Calculated properties

Ni5SbZn2 (I4/mmm) | r2SCAN meta-GGA | width of the spectral range with hyperbolic behavior 0.00 eV | chroma C* 14 | lightness L* 80 | a* 0.00 | CIELAB b* 14 | plasma energy (minimum over polarisation directions) 4.32 eV